First-principles data

| compound | space group | functional | ΔE relative to the P3̄m1 configuration [meV atom⁻¹] |
|---|---|---|---|
| Sn₃GeSe₈ | P2/m | rev-vdW-DF2 | 0.789 |